Simulation summary

crystal	space group	system	method	result
orthorhombic In2Mg5Ba	Immm, orthorhombic	spin-orbit: if heavy	r²SCAN with the coupling to phonons	r2SCAN electronic specific heat coefficient γ, including any spin-orbit correction 9.00 mJ/(mol K²)
CaMgPt	Pnma	-	Ziman's formula (on r²SCAN's electron-phonon coupling, with PBEsol's spin-orbit correction)	phonon-limited TCR at room temperature (r2SCAN, including any SOC correction) 0.360 % per K
orthorhombic Hf5Sc5Ge6	Amm2, orthorhombic	-	r2SCAN	imaginary part of the interband dielectric function averaged over 800–2500 nm 28.5; mean absorption cross section per unit volume of a small sphere in water at wavelengths from 700 to 1350 nm 5.2 μm² per μm³; mean absorption cross section per unit volume of a small sphere in water at wavelengths from 400 to 700 nm 13.1 μm² per μm³
tetragonal ordered RhIn0.2Al0.8	P4/mmm, tetragonal	-	r2SCAN	ratio of the second-largest to the largest principal plasma energy 1; α_sol (flat surface) 45 %; daylight transmittance at a film thickness of 200 nm 0.00 %; plasmonic quality factor −ε1/ε2 at 555 nm 0.00; reflectance (555 nm) 48 %; difference in reflectivity between polarization directions at a wavelength of 555 nm 5 points
Mg2CdZnSe4	I-42m	-	r2SCAN	highest principal lattice thermal conductivity (LTC) at room temperature from an r2SCAN phonon BTE calculation 8.12 W/m-K
hexagonal Ga3Ti5B	P63/mcm, hexagonal	-	r2SCAN	bulk elastic modulus 131 GPa
tetragonal CuCa2N2	I4/mmm, tetragonal	-	r²SCAN+rVV10	atomic volume 15.2 A^3/atom
tetragonal AlTi5Sb2	I4/mcm, tetragonal	(001) facet	r2SCAN	surface energy 1.68 J/m2
In2TeSe4	I4/m	-	AMSET without the carriers' screening of phonons (r²SCAN's bands fitted to HSE06's, with spin-orbit coupling)	fraction of electron scattering due to polar phonons in the pure crystal at 600 K 97 %; thermoelectric power factor (PF) anisotropy ratio, best/worst axis, with electron doping optimised for the best axis (AMSET, T = 600 K) 1.3; AMSET power factor at 600 K and optimal electron doping along the most favourable axis 13.1 μW/(cm K²); electrical conductivity at an electron concentration of 10¹⁹ cm⁻³ and 600 K (AMSET) 73 S/cm; electron drift mobility μ computed using AMSET at a carrier density of 10¹⁹ cm⁻³ and 600 K 46 cm² V⁻¹ s⁻¹
chalcopyrite BeGeP2	-	-	HSE06+D3	calculated energy gap 1.51 eV
Ba4Nb25O40	P2/m	(001) surface	PBEsol	surface energy 0.71 J/m2
tetragonal Lu2Ba3O7	I4/mmm, tetragonal	-	r2SCAN	rigidity modulus 56 GPa; elastic modulus (E) 142 GPa
TbCd3	P63/mmc	(21-30) surface	r2SCAN	electron work function 4.05 eV
orthorhombic Ni5Sc9Ge8	Immm, orthorhombic	-	r2SCAN	atomic volume 16.9 A^3/atom
gamma-V2CoO6	-	-	derived from Berry phases for the Born charges (r²SCAN+U)	largest principal Born effective charge of V 5.91 e
orthorhombic Mg2TeO5	Cmcm, orthorhombic	-	r2SCAN	ρ_calc 4.37 g cm⁻³; decomposition energy ΔEd (compound minus competing phases) 44 meV per atom; E_coh per atom 4.57 eV per atom
orthorhombic Hf3SiN	Cmcm, orthorhombic	-	HSE06, intrinsic part, bands filled at 300 K	spin Hall conductivity (HSE06) -594 ħ/e S/cm; collinear spin Hall conductivity from HSE06 with spins parallel to the spin current 167 ħ/e S/cm
orthorhombic Zn6MgSc5	Immm, orthorhombic	-	r2SCAN	ρ_calc 4.87 g cm⁻³; decomposition energy ΔEd (compound minus competing phases) 12 meV per atom; E_coh per atom 2.93 eV per atom; total DOS at the Fermi energy 0.59 per eV per atom
tetragonal Ti4HfN4	I4/m, tetragonal	-	r2SCAN	bulk elastic modulus 247 GPa
monoclinic In3Ag2Sr	C2/m, monoclinic	-	r2SCAN	rigidity modulus 21 GPa; elastic modulus (E) 56 GPa
rhombohedral Sc2N	R-3m, rhombohedral	-	r2SCAN	r2SCAN square-wire resistivity ρ (w = 8 nm, T = 300 K, any SOC correction included) 34.0 micro-ohm cm; Drude relaxation time at room temperature (r2SCAN, with any spin-orbit correction) 12.2 fs; Ziman resistivity ρe-ph at T = 77 K 2.03 micro-ohm cm; ωp (r2SCAN + SOC correction, if any) 3.54 eV; phonon-limited TCR at room temperature (r2SCAN, including any SOC correction) 0.439 % per K; resistivity anisotropy ρ_max/ρ_min (r2SCAN, with any spin-orbit correction) 3.95
In2Zr3Te6	C2/m	-	r2SCAN	ρ_calc 6.04 g cm⁻³; decomposition energy ΔEd (compound minus competing phases) 52 meV per atom; E_coh per atom 4.05 eV per atom; total DOS at the Fermi energy 0.47 per eV per atom
TiAlGe	I41/amd	-	r²SCAN with the coupling to phonons	r2SCAN Sommerfeld coefficient 3.32 mJ/(mol K²)
cubic InAuZr	F-43m, cubic	-	r2SCAN	e-ph coupling parameter for 0.1 excess electrons per atom using the r²SCAN functional 0.18; r2SCAN logarithmically averaged phonon energy ħω_log with 0.1 added electrons per atom 14.7 meV; superconducting Tc from an anisotropic r2SCAN calculation with 0.1 extra electrons/atom 0.0 K; r2SCAN superconducting transition temperature at a doping of 0.1 electrons per atom 0.0 K